trigonal BaSb2O6 in P-31m, no. 162 | HSE06 | computed least direct gap 5.01 eV | computed band gap with spin-orbit coupling 4.93 eV | density 5.58 g/cm³ | energy above competing phases -181 meV/atom